First-principles data

r2SCAN on HSE06 geometries predicts that the Hᵢ–Zn_{Al} complex in wurtzite AlN (P6₃mc, hexagonal) (charge +1, spin 1/2, about Cs symmetry, nucleus: N with 4 Al at 1.89 to 1.91 Å, 2.98 Å from the atom with the most spin, mean of 2 alike) has an e²Qq/h (¹⁴N) of 0.33 MHz and a net spin within the atom's Voronoi cell of 0.049 electrons. r2SCAN on HSE06 geometries predicts that Be on B's site next to Mg on B's site in BN (F-43m) (charge -1, spin 1/2, about Cs symmetry, nucleus: N with 3 B at 1.53 to 1.54 Å and 1 Be at 1.67 Å, 2.42 Å from the atom with the most spin) has an e²Qq/h (¹⁴N) of -1.05 MHz and a net spin within the atom's Voronoi cell of 0.124 electrons. HSE06 predicts that the Ptᵢ defect in hexagonal GaN (charge +3, spin 1/2, about C1 symmetry, nucleus: N with 4 Ga at 1.96 to 2.03 Å and 1 Pt at 2.39 Å, 2.39 Å from the atom with the most spin) (remark: this charge is never the stable one; the sign means little, as η is near 1) has an e²Qq/h (¹⁴N) of 1.35 MHz and a quadrupolar asymmetry parameter ηQ of 0.98.